* HCOOH/(2×1)-O/W(110) with half a monolayer of threefold-site O, adsorbed without dissociation, 0.88/nm²: r2SCAN+rVV10 (remark: at best metastable, as a reacted form is lower in r2SCAN+rVV10) slab deformation energy 0.44 eV, deformation energy of the adsorbate 3.22 eV, E_int between the deformed adsorbate and surface -4.97 eV, nonlocal dispersion component of E_ads -0.38 eV, ZPE change on adsorption 0.04 eV, highest harmonic vibrational frequency of the adsorbate 3563 cm-1
* gas-phase DEA channel WCl4(NH2) + e⁻ → WCl4 + NH2⁻: ωB97M-V//ωB97X-D3(BJ) (remark: not checked against measurements) thermochemical threshold at 0 K 2.37 eV
* vacancy-compensated Zn-doped wurtzite Al0.75Sc0.25N (Zn on 18.8% of cation sites, vacancies on 6.25% of N sites), stress-free, Al27Sc12Zn9N45 SQS supercell, one configuration: HSE06 on r2SCAN+rVV10 geometries (remark: this method missed its lab check) calculated energy gap (counting any defect levels) 2.22 eV
* orthorhombic HfZrO4 in Cmmm, Ge_{Zr}: HSE06 shortest Ge–O separation, defect charge +2 1.80 angstrom, Ge off-site displacement, q = +2 0.32 angstrom, shortest Ge–O separation, defect charge +1 1.87 angstrom, Ge off-site displacement, q = +1 0.16 angstrom, shortest Ge–O separation, defect charge -2 2.16 angstrom, Ge off-site displacement, q = -2 0.04 angstrom
* amorphous In-Zn mixed oxide with a molar In-to-Zn ratio of 1:2, O vacancy holding one H (charge 0; as H on metal; the missing O was bonded to 1 In and 2 Zn; nearest metals Zn at 1.8 Å, Zn at 2.0 Å, In at 2.1 Å, In at 3.2 Å and Zn at 3.3 Å): LAK on r2SCAN geometries (remark: not checked against measurements; a learned potential made the glass; it may ionize in a larger cell; this form is never the stable one in HSE06) standard deviation of the full EPR spectrum due to In, Ga and H hyperfine splittings 279.6 mT, square root of the second central moment of the full EPR spectrum due to In, Ga and H hyperfine interactions without the nucleus contributing most 147.8 mT, fractional spin participation ratio in a supercell of approximately 160 atoms 0.074
* a-SiO2-coated a-InGaZnO4 (model structure 2), model's 6 O atoms bonded to one Ga, one In and one Zn in the amorphous InGaZnO4 in a stack: PBEsol on HSE06 geometries (remark: atoms' shifts narrowly missed their lab check; one small model of the interface) mean initial-state O 1s BE shift vs. the mean line inside the a-InGaZnO4 -0.20 eV, minimum initial-state O 1s core-level shift relative to the mean line inside the amorphous InGaZnO4 -0.48 eV, maximum initial-state O 1s core-level shift relative to the mean line inside the amorphous InGaZnO4 0.02 eV
* Si0.5Ge0.5(100)-(2×1), with one Cl on each dimer atom, after adsorbing 0.8 O per nm², 1.23 nm² cell: RPBE//r2SCAN+rVV10 (remark: a rebuilt layer, which a real surface needn't reach; one random arrangement of the alloy; r2SCAN+rVV10 missed its lab check on level shifts) surface-modification-induced change in vacuum level relative to the electrostatic potential at the slab center 0.00 eV
* cubic RuSi in Pm-3m, Cl bound to the Si vacancy, Cl with 8 Ru and 6 Si neighbors: r2SCAN+rVV10 on rescaled r2SCAN geometries (remark: not checked against measurements; the small cell strains the interstitial, raising its energy) binding energy of interstitial chlorine to the vacancy excluding ZPE (positive for attraction) 5.15 eV, Cl–vacancy binding energy (relative to interstitial Cl, positive for attraction, with r2SCAN ZPE correction) 5.17 eV
* AlH2Cp adsorbed on Al/Ir-terminated IrAl(110): rev-vdW-DF2 (remark: a bond is so stretched that an adsorbate may be little more than its pieces) minimum bond length from adsorbed-species aluminum to surface iridium 2.47 angstrom, nearest-neighbour distance from adsorbate Al to surface Al 2.60 angstrom, minimum bond length from adsorbed-species carbon to surface iridium 2.22 angstrom, minimum bond length from adsorbed-species carbon to surface aluminum 2.31 angstrom, minimum bond length from adsorbed-species hydrogen to surface iridium 1.65 angstrom, longest C–C bond in the adsorbed species 1.52 angstrom
* cubic C in Fd-3m, F_{C}, net magnetization 1 μB (q = 0), 2 μB (q = -1): HSE06 (remark: may be a broken-symmetry spin state) acceptor ionization energy (-/0) 3.49 eV, (-/0) defect level below the bottom of the conduction band 1.81 eV
* zinc-blende GaSb, Mo_{Ga}: DD-RSH-CAM shortest Mo–Sb separation, defect charge +1 2.65 angstrom, Mo off-site displacement, q = +1 0.17 angstrom, shortest Mo–Sb separation, defect charge 0 2.66 angstrom, Mo off-site displacement, q = 0 0.06 angstrom, shortest Mo–Sb separation, defect charge -1 2.67 angstrom, Mo off-site displacement, q = -1 0.03 angstrom
* BuOH adsorbed on α-cristobalite SiO2(101) with 2.4 OSiMe3 and 2.4 OH per nm², adsorbed without dissociation, 0.61/nm²: ωB97M-V//r2SCAN+rVV10 (remark: not checked against measurements; one of several forms of this termination) adsorption energy (negative if bound) -0.92 eV
* 4H-SiC, Co_{C}, polytype 4H, site C(k), defect charge +1, Co relaxed off-site (akin to interstitial + adjacent vacancy), defect density 1e20 cm^-3, scattering by free carriers excluded, direction-averaged: PBEsol (partly with r2SCAN force constants) + T-matrix and Boltzmann transport (remark: the same calculation in r2SCAN missed its lab check on dopants that give free carriers; the defect's scattering is probably a little low; from a small supercell, whose images affect the defect strongly; rough, as a distortion around the defect is nearly unstable) lattice contribution to thermal conductivity at 300 K including boundary scattering with Lb = 20 nm 22.0 W/(m·K), lattice contribution to thermal conductivity at 300 K including boundary scattering with Lb = 100 nm 41.6 W/(m·K), lattice contribution to thermal conductivity at 300 K including boundary scattering with Lb = 1000 nm 64.2 W/(m·K)
* fluorinated anatase TiO2(101) at an F density of 10.3 per nm², reaction TiCl2* + F* + HCl(g) → TiCl3* + HF(g) at a top Ti atom (originally bonded to 4 O and 2 F), lateral cell area of 1.16 nm²: rev-vdW-DF2//r2SCAN+rVV10 (remark: not checked against measurements; a state may be metastable) reaction energy for uptake of the ligand 1.34 eV
* a single Rh adatom on bare InP(110): transition-state theory on HSE06//r2SCAN+rVV10 with r2SCAN+rVV10's prefactor (remark: the same calculation in r2SCAN+rVV10 missed its lab check on barriers; it lies within the top layers, so is no ordinary adatom) adatom hop rate per path along the second-easiest diffusion direction at 25 °C 1.1e-07 s⁻¹, adatom hop rate per path along the second-easiest diffusion direction at 100 °C 0.00084 s⁻¹, adatom hop rate per path along the second-easiest diffusion direction at 250 °C 22 s⁻¹, adatom hop rate per path along the second-easiest diffusion direction at 400 °C 6000 s⁻¹
* originally adsorbate-free Ge(100) with buckled dimer rows in p(2×2) order, with 1.6 HF nm⁻² added by adsorption, lateral cell area of 1.28 nm²: r2SCAN+rVV10 mean net atomic charge (Bader) before modification, surface Ge that gains 1 added F neighbours 0.10 e, mean net atomic charge (Bader) after modification, surface Ge with 1 added F neighbours 0.68 e, ⟨d(Ge–Ge)⟩ of the intact back bonds before modification for surface Ge bonded to 1 of the added F atoms 2.528 angstrom, average backbond length to Ge after the modification for surface Ge bound to 1 of the added F (intact backbonds only) 2.473 angstrom
* perovskite LaPdO3, r²SCAN meta-GGA geometry, axes labelled b, a, c from longest to shortest: LAK G/A (ballistic) across (001) 0.484 ×10¹⁵ S/m², G/A (ballistic) across (100) 0.515 ×10¹⁵ S/m², G/A (ballistic) across (010) 0.227 ×10¹⁵ S/m², G/A (ballistic) across (110) 0.428 ×10¹⁵ S/m², G/A (ballistic) across (101) 0.425 ×10¹⁵ S/m², G/A (ballistic) across (011) 0.408 ×10¹⁵ S/m²
* gaseous LaBr2⁻, singlet, anion of: lanthanum dibromide: ωB97X-D3(BJ) ZPE correction 0.028 eV
* reaction AlH(N(CH3)2)2* → Al(N(CH3)2)2* + H* on Al-terminated γ-TiAl(110): harmonic transition-state theory on RPBE//rev-vdW-DF2 log10 kf(200 °C) in s⁻¹ 11.4, log10 kf(300 °C) in s⁻¹ 11.9, log10 kf(400 °C) in s⁻¹ 12.2, log10 of the backward rate constant in site⁻¹ s⁻¹ at 300 °C and unit coverages 8.5, log10 of the reactive sticking coefficient at 300 °C 0.0
* adsorbate cyclo[C(CH2CH3)(SiI2)CHCHCHCH] on a NiSi(111) slab with Ni and Si both in the terminating layer: optB88-vdW//rev-vdW-DF2 (remark: the same calculation in rev-vdW-DF2 missed its lab check) E_f (vs. CH4(g), SiH4(g), HI(g), H2(g)) 2.96 eV
* gaseous Te(vinyl)2: PBE0-D3(BJ) permanent dipole moment 0.78 D, E(HOMO) -5.84 eV, calculated HOMO-LUMO separation 5.03 eV, E_ZPE 220.3 kJ mol⁻¹, S°(298 K) 357 J/(mol K), wavenumber of the strongest IR-active mode in the harmonic approximation 1004 cm-1
* Si(111), with one OH on each top Si atom, etch step (*Si)3Si(OH) + HF(g) → (*Si)3SiF + H2O(g) (HF replacing OH), lateral cell area of 1.15 nm²: ωB97M-V//r2SCAN+rVV10 with a CCSD(T) cluster correction (remark: r2SCAN+rVV10 missed its lab check on barriers) barrier height measured from the adsorbed state 0.93 eV, transition-state energy relative to the separated reactants 0.27 eV, reverse activation energy from the adsorbed products 0.84 eV
* low-density amorphous InGaZnO4 (5.24 g/cm³), In atom (bonded to 5 O; 3.80 Å from the defect) at an O vacancy holding one H (charge +1; as H on metal; the missing O was bonded to 2 In and 1 Ga; nearest metals Ga at 1.8 Å, In at 2.3 Å, In at 2.4 Å, Ga at 3.3 Å and In at 3.4 Å): HSE06 on r2SCAN geometries (remark: such values missed their lab check, which had only other elements; a learned potential made the glass) indium-115 quadrupolar coupling C_Q 173 MHz
* reaction iPr-amd* + HI* → HiPr-amd* + I* on Cu(111), HiPr-amd: N,N'-diisopropylacetamidine, iPr-amd: N,N'-diisopropylacetamidinate: rev-vdW-DF2 (remark: not checked against measurements) reaction energy E_rxn, non-interacting separate adsorbates -1.78 eV
* gas-phase dissociative electron attachment e⁻ + Nb(vinyl)F4 → NbF4 + C2H3⁻: PBE0-D3(BJ)//ωB97X-D3(BJ) (remark: not checked against measurements) thermochemical threshold at 0 K 2.13 eV
* uncovered Ru(0001) surface, reaction aniline → NHPh* + H* (dissociative adsorption), 1.01 nm² slab cell: r2SCAN+rVV10 (remark: this method missed its lab check on barriers) ΔE‡ (from the adsorbed state) 0.95 eV, transition-state energy relative to the separated reactants -2.53 eV, activation energy for the back reaction 0.68 eV
* a shorted capacitor of tetragonal (P4mm) BaTiO3 (001) between Cr(001) electrodes, 16 cation planes thick, ending in TiO2 below and BaO above, bcc Cr strained to fit the film, single domain, polarized away from the top interface: spin-polarized r2SCAN+rVV10 on geometries relaxed without spin (remark: the same calculation in HSE06 missed its lab check; an interface reacted; carriers spilled into the film in r2SCAN+rVV10, so barriers and fields reflect a pinned band edge, not the interface) electron SBH at the interface on the tail side of the polarization vector -0.43 eV, electron barrier height for polarization directed toward the interface 0.02 eV, EF − EV at the interface that the polarisation points away from 2.67 eV, p-type Schottky barrier with polarisation pointing towards the interface 2.22 eV
* cubic ScAl in Pm-3m, randomly distributed Al vacancies, mean over directions with stationary atoms, defect-to-lattice-site ratio 6.1:100, or 12% of the aluminum positions: LDA + Kubo-Greenwood on PBEsol geometries (remark: not checked against measurements) ρ0 123 μΩ-cm, concentration-normalised residual resistivity of the defects 20 μΩ cm per % of sites
* aqueous conversion of [In(CH3N5)(OH)2(H2O)3]⁺ (distorted octahedral, singlet, ligand bound by 1 ring N, protonated at ring N) to [In(CH2N5)(OH)(H2O)4]⁺ (octahedral, singlet, ligand bound by 1 ring N), balanced by liquid water; ligand, in any protonation state: 5-aminotetrazolate: r2SCAN-D4/SMD//B3LYP-D4 with no outer waters (remark: not checked against measurements) standard Gibbs free energy change at 25 °C 4.3 kJ mol⁻¹
* gas-phase dissociation Rh(CO)(CNMe) → Rh(CO) + CNMe, CNMe: methyl isocyanide: CCSD(T)//ωB97X-D3(BJ) (remark: not checked against measurements) bond strength (BDE, 0 K) 1.85 eV
* Al4Ca in I4/mmm, Ca vacancy: r2SCAN + dilute-defect thermodynamics (remark: not checked against measurements) effective E_f of the defect in stoichiometric material at low T 0.66 eV
* gas-phase dissociation Ga(O)Me⁺ → GaO⁺ + CH3: ωB97M-V//ωB97X-D3(BJ) (remark: not checked against measurements) 0 K dissociation energy 3.53 eV